First-principles data

Cs2PtCl2Br2 in No. 25, -3% biaxial strain in (001), no Poisson relaxation | vdW-DF3-opt2 | energy relative to the unstrained cell 8.116 meV/atom | mean in-plane stress, positive in tension -1.153 GPa
BeZn3Te4 in No. 115, +2.4% biaxial strain in (100), no Poisson relaxation | LDA | energy relative to the unstrained cell 11.51 meV/atom | mean in-plane stress, positive in tension 2.940 GPa